Calculated properties

compound & system & method & attractive force drawing H back to the surface after 1.46 fs [eV/Å] & attractive force drawing H back to the surface after 3.12 fs [eV/Å] & attractive force drawing H back to the surface after 5.22 fs [eV/Å] & attractive force drawing H back to the surface after 9.16 fs [eV/Å] & attractive force drawing H back to the surface after 14.97 fs [eV/Å] \\
\hline
α-cristobalite SiO2(101) with 4.9 single silanols per nm² & recoil ejection of H from the surface, outermost H atom with 1 H-O bond to the surface, 7.426 eV recoil along the outward surface normal, 1.63 nm² cell, 0 K, single trajectory & r2SCAN molecular dynamics & 4.04 & 5.49 & 3.44 & 0.95 & 0.19 \\